First-principles data

HSE06 hybrid DFT gives the Al_Si defect (site 2 of 4) in ordered Sn0.4Ge0.2Si0.4 [P1] (1 in 12) (remark: doubtful: it includes the strain energy of another functional's geometry) a substitution energy of 0.55 eV.

DFT (PBEsol) predicts that AuCoHf2 [P21/m] has a heat of formation of -0.47 eV per atom.

WC predicts that Mn2IrRh2PtGa2 [P-4m2] has a magnetization M of 1.11 Bohr magnetons per atom.

DFT-LDA gives scandium(III) telluride(001) surface [Fddd] (6.1 Å film) an E_vac − E_VBM of 5.10 eV.

HSE06 hybrid DFT predicts that the Ga_Al defect (next to 6 Al, 2 Ir and 5 Pd) in Al4Pd3Ir [R3] (1 in 16) has a D(E) averaged from about 0.4 eV below to about 0.4 eV above EF of 0.317 states/eV per atom.

SevenNet-0 (machine-learned potential) gives the (11-20) surface of YAuSi [P-6m2] (10.7 Å film) a specific surface energy of 1.11 J/m^2.

sX-LDA gives lithium azide(11-20) surface [R-3m] (8.1 Å film) a computed smallest valence-to-conduction band gap at the same k-point of 4.352 eV.

HSE06 hybrid DFT gives the neutral Cd_Sn defect (site 2 of 2) in SnCdSe2 [P-1] (24-atom cell, from the pure elements) (remark: doubtful: it includes the strain energy of another functional's geometry) a formation enthalpy of -0.42 eV.

optB86b-vdW predicts that the Ir_Pt defect in PdPt2Si4 [R-3m] (1 in 8) (remark: doubtful: it includes the strain energy of another functional's geometry) has a substitution energy of -0.09 eV.

optB88-vdW gives In2ZnTi9 [P4/mmm] a D(E) averaged from about 0.4 eV below to about 0.4 eV above EF of 1.299 states/eV per atom.

HSE06 hybrid DFT gives the (001) surface of RhPt2Cu8 [C2/m] (11.1 Å film) a work function φ of 4.54 eV.

v2-sregTM predicts that face-centered cubic iridium(311) surface (10.4 Å film) has a work function φ of 5.32 eV. In the lab, Ir (Fm-3m) shows a work function of 5.67 eV (one particular crystal face).

DFT (PBEsol) gives Zn substituting for In (site 2 of 2) in CoIn [P6/mmm] (1 in 18) a D(E) averaged from about 0.4 eV below to about 0.4 eV above EF of 1.079 states/eV per atom, a spin polarisation near the Fermi level of -59.58 % and a largest atomic spin magnetic moment of 1.058 μ_B.

r2SCAN meta-GGA predicts that the Au_Hg defect in Hg3AsS4Br [P63mc] (1 in 12) (remark: doubtful) has a substitution energy of 1.39 eV.

r2SCAN+D3(BJ) gives V3Te2 [I4/mmm] a D(E) averaged from about 0.4 eV below to about 0.4 eV above EF of 0.669 states/eV per atom.

HSE06 hybrid DFT gives ordered Zn0.5Cd0.5Se [Pmn21] an absorption edge at α = 10 μm⁻¹ of 3.535 eV, a refractive index at 193 nm of 2.230 and an extinction coefficient k at 193 nm of 1.574.

DFT (PBEsol) predicts that ordered In0.25Al0.75As0.25Sb0.75(010) surface [Cm] (8.7 Å film) has a computed smallest valence-to-conduction band gap at the same k-point of 1.135 eV.

r2SCAN meta-GGA gives the Cs_Rb defect (site 1 of 2) in RbSe [P31m] (1 in 18) a cell length a of 9.388 Å, a c-axis lattice parameter of 6.248 Å, an average nearest-neighbor distance at the 6-coordinate dopant site of 3.559 Å and a per-atom volume change ΔV/V0 of 0.849 %.

r2SCAN meta-GGA predicts that the neutral V_Ga defect (5-fold site) in Ga3Zn8Sr3 [P-1] (28-atom cell) has a D(E) averaged from about 0.4 eV below to about 0.4 eV above EF of 0.376 states/eV per atom.

r2SCAN+D3(BJ) gives Sn substituting for Ti in ZrTiTe4 [P2/m] (1 in 4) a D(E) averaged from about 0.4 eV below to about 0.4 eV above EF of 0.345 states/eV per atom.

r2SCAN+rVV10 gives the Ni_Zn defect in AlZn2Te4 [P-42m] (1 in 8) a substitution energy of 0.94 eV.

r2SCAN meta-GGA predicts that Ga2AlPt3Zr3 [Amm2] (remark: doubtful: the cell and its end members may not have kept one structure) has a mixing energy relative to ZrPtGa and ZrPtAl in the P-62m structure of 0.374 meV per atom.

r2SCAN meta-GGA gives Al2NiRu2Ti [P4mm] a cell length a of 3.025 Å, a c-axis lattice parameter of 8.719 Å, a density of 7.546 g/cm³, a mean nearest-neighbour (NN) spacing of 2.563 Å and a mean bond length at the Al site for 14-fold coordination of 2.757 Å.

r2SCAN meta-GGA gives Ni2IrLa(11-20) surface [R3m] (8.4 Å film) a mean nearest-neighbour (NN) spacing of 2.459 Å, a vertical distance between the film's topmost and bottommost nuclei of 6.529 Å and a separation of the closest pair of atoms of 2.379 Å.